When the (110) surface of Sr3CaS4 (P4/mmm) (11.8 Å film) is calculated with PBEsol, the electron affinity χ is 2.27 eV.
When a (10-10)-oriented surface of AuYbSb (P6_3mc) (12.1 Å thin film) is calculated with r²SCAN+D4+SOC (remark: doubtful: the average over energy may be far from the value at the Fermi level itself, and can even change the other way), the N(E) within ~0.2 eV of E_F is 4.031 states/eV per atom.
When the Va_Ru^× defect in Ru4VGe3 (I4/mmm) (32-site supercell, all Δμ = 0 relative to the elemental phases) is calculated with PET-OMat-S (machine-learned potential), the defect formation enthalpy ΔH_f is 0.94 eV.
We ran r2SCAN on CuSiF6 (P-1) and found that its maximum spin magnetic moment on a single atom is 0.820 μ_B.
We ran LDA on the Sc_Ge defect in GeSe2 (I-42d) (on 1 of 10 sublattice sites) (remark: doubtful: the moment doesn't fit the electron count, so bands are partly filled on this k-mesh) and found that its net spin magnetisation per cell is 0.629 μ_B and its maximum spin magnetic moment on a single atom is 0.037 μ_B.
When the Zn_Mo defect in β-MoB2 (R-3m) (on 1 of 8 sublattice sites) is calculated with r²SCAN+SOC, the substitution energy is 2.83 eV.
We ran r²SCAN+rVV10 on a (101)-oriented surface of RuCr2V3 (P4/mmm) (8.3 Å thin film) and found that its N(E) within ~0.2 eV of E_F is 0.811 states/eV per atom.
We ran PBEsol+D3(BJ) on chalcopyrite CdGeAs2 (remark: doubtful: the k-points may have missed a band edge, or a crossing of bands) and found that its theoretical energy separation between the highest filled and lowest empty states is 0.193 eV.
When the Hg_Tl defect in InTlNa2S4 (P2/m) (on 1 of 4 sublattice sites) is calculated with r²SCAN+D3(BJ), the net spin magnetisation per cell is 1 μ_B and the maximum spin magnetic moment on a single atom is 0.166 μ_B.
We ran PBEsol on the (110) surface of Fe6PtPdNi2 (P4mm) (5.6 Å film) and found that its total magnetic moment per atom is 1.92 μB/atom.
We ran r2SCAN on a sheet of Co2TeO3Cl2 (P21/m) (2 layers) and found that its maximum spin magnetic moment on a single atom is 2.589 μ_B.
We ran r²SCAN+D3(BJ) on SnZrS2Te2 (P-3m1) and found that its lattice parameter along the a axis is 3.864 Å and its length of lattice vector c is 12.82 Å.